DFT results

When the band of the antisymmetric Rh-N stretch of NH2 bonded to two Rh (2 modes per cell) at the reacting site after the step N2H4 → NH2* + NH2* (N2H4 dissociates at its N-N bond) on bare Rh(111) surface (1.0 nm² cell) is calculated with DFT (PBEsol) (remark: not checked against measurements; the product may have lower forms), the infrared intensity (per cell, field normal to the surface) is 0.0 km/mol. We ran rev-vdW-DF2 on the band of the Si-N stretch of NH2 bonded to Si (3 modes per cell) at the reacting site before the step N-H* + SiPh(OMe)3 → N-SiPh(OMe)2* + MeOH on (0001) surface of β-Si3N4 bearing 6.0 NH2 and 6.0 NH per square nanometer (1.5 nm² cell) (remark: not checked against measurements) and found that its infrared intensity (per cell, field normal to the surface) is 62 km/mol. When the band of the torsion of OH bonded to Ga (one mode per cell) at the reacting site before the step O-H* + Si2Cl6 → O-Si(SiCl3)Cl2* + HCl (SiCl3 = trichlorosilyl) on a-InGaZnO4 surface at a coverage of 6.9 OH/nm² (1.2 nm² cell) is calculated with DFT (PBEsol) (remark: not checked against measurements; one small patch, and a learned potential made the glass), the infrared intensity (per cell, field normal to the surface) is 15 km/mol. When the band of the Si-O stretch of OH bonded to Si (mixed with the motion of the slab's own bonds; bend of OH bonded to Si; the higher in wavenumber of 2 such; 2 modes per cell) at the reacting site before the step O-MoCl4* + SiH4 → O-MoHCl3* + SiH3Cl (earlier: MoCl5 binds at O-H and loses Cl as HCl) on alpha-cristobalite SiO2 (101) surface carrying 4.9 × 10¹⁴ single silanols/cm² (1.6 nm² cell) is calculated with rev-vdW-DF2 (remark: not checked against measurements), the infrared intensity (per cell, field normal to the surface) is 12 km/mol.